{"formula": "clean W(110) surface", "case": "reaction C3H4F3S* → C3H4F3* + S* at a full inhibitor layer of CF3C2H4SH (bound by CF3C2H4SH → C3H4SF3* + ½ H2; 6.1 per nm²), 1.48 nm² supercell", "xc": "r²SCAN+rVV10", "remark": "the top and products are at different molecules of the layer", "Bader charge of the reacting W atom at the transition state [e]": 0.24, "Bader charge of the reacting C atom at the transition state [e]": -0.18, "Bader charge of the reacting S atom at the transition state [e]": -0.82}